DFT results

DFT-LDA predicts that rock-salt caesium fluoride has an electron effective mass of 0.57 mₑ. DFT (PBEsol) gives quartz (silicon dioxide) (P3_121) ((0001) biaxial strain, ε∥ = +2%, ε⊥ = 0) an electron effective mass of 0.51 mₑ. When SiO2 (amorphous) is measured, the electron mass is 0.5 m_e (film, tunnelling effective mass, thermally grown thin oxide, Fowler-Nordheim tunnelling). DFT-LDA predicts that gallium(III) phosphide ((001) in-plane biaxial strain of -1.2%) has an electron effective mass of 0.31 mₑ. As measured, unstrained GaP (zincblende, F-43m) has an electron mass of 0.35 m_e (X minimum). r2SCAN meta-GGA predicts that LiBaAs (P-6m2) (at 1.5 GPa) has an electron effective mass of 0.20 mₑ. DFT (PBEsol) gives ordered CdS0.5Se0.5 (P-4m2) ((001) in-plane biaxial strain of -0.8%) an electron effective mass of 0.07 mₑ. DFT-LDA predicts that cubic barium difluoride (Fm-3m) (uniaxial strain ε = +1.5% along [110]) has an electron effective mass of 0.48 mₑ. DFT (PBEsol) gives YTaS4 (P2/c) an electron effective mass of 1.29 mₑ. DFT (PBEsol) predicts that Li2O (Fm-3m) has an electron effective mass of 0.51 mₑ. DFT (PBEsol) gives ordered Na0.25Li1.75Se (P-43m) an electron effective mass of 0.40 mₑ. WC gives GaYN2 (P-4m2) an electron effective mass of 0.22 mₑ. revPBE+D3(BJ)+SOC predicts that trilithium antimonide (Fm-3m) has an electron effective mass of 0.37 mₑ. WC predicts that Al3AsSb2 (P3m1) (+3% [0001] uniaxial strain, lateral dimensions fixed) (remark: doubtful: the gap is so narrow that the bands may be inverted) has an electron effective mass of 0.08 mₑ. WC predicts that LiYSe2 (R-3m) has an electron effective mass of 0.40 mₑ. PBEsol+D3(BJ) gives perovskite potassium magnesium trifluoride an electron effective mass of 0.51 mₑ. DFT (PBEsol) gives K3Na5S4 (P-43m) an electron effective mass of 0.31 mₑ. DFT (PBEsol) predicts that Be3HgS4 (P-43m) has an electron effective mass of 0.21 mₑ.